DFT results

formula & system & functional & remark & 0/-1 CTL referenced to the VBM of amorphous ZrO$_2$ [eV] \\
\hline
H_i near the a-ZrO$_2$/a-Al$_2$O$_3$ interface & 4.7 Å deep in the amorphous Al$_2$O$_3$ measured from interface #2, number of bonds: 1 to O for charge +1 e, 2 to Al for charge -1 e & r2SCAN meta-GGA & one site in one model; a metastable level in HSE06; the same calculation in HSE06 missed its lab check & 1.62 \\